According to HSE06, RuCu [P4mm] has a DOS within ~0.2 eV of E_F of 0.615 states/eV per atom.